| Compound | Space group | System | Functional | Lowest formation energy of an A_B + B_A antisite defect pair [eV] |
|---|---|---|---|---|
| ZrMoSi | Pnma | - | DFT-r2SCAN | 1.62 |
| Fe₃Pd₄ | I4/mmm | elements: metals | DFT-r2SCAN | 0.28 |
| NaGaTe₂ | I4/mcm | - | DFT-r2SCAN | 2.20 |
| LaPtSn | P-62m | - | DFT-r2SCAN | 1.66 |
| ScMn₆Ge₆ | P6/mmm | - | DFT-r2SCAN | 2.48 |
| orthorhombic BaCu₂Se₂ | - | - | r²SCAN+rVV10 | 3.68 |
| YMnGa | Pnma | - | DFT-r2SCAN | 0.93 |
| Ta2Ge | Pnma | - | DFT-r2SCAN | 4.39 |
| τ-MnAl | P4/mmm | - | DFT-r2SCAN | 1.11 |
| KCaP | P4/nmm | - | DFT-r2SCAN | 1.71 |
| TbZn₃P₃ | P6₃/mmc | - | DFT-r2SCAN | 2.09 |
| CaLaGa₂ | Amm2 | - | DFT-r2SCAN | 0.09 |